Calculated properties

alpha-Al<sub>2</sub>O<sub>3</sub>, Bi-on-Al substitution, charge -2, atom: Al with 6 O at 1.89 to 2.18 Å, 2.8 Å from the defect by r²SCAN → Al Bader charge q (ground state) 2.45 e, Al Bader charge variation ΔQ with respect to the perfect lattice -0.06 e